Computed values

compound & symmetry & theory & result \\
\hline
anti-Ruddlesden-Popper Ca$_4$Sb$_2$O & I4/mmm, #139 & r2SCAN+rVV10 & bulk modulus B$_0$ 55 GPa \\
CsRbCoF4 & Pnma & PBE+U & atomic volume 21.8 Å^3/atom \\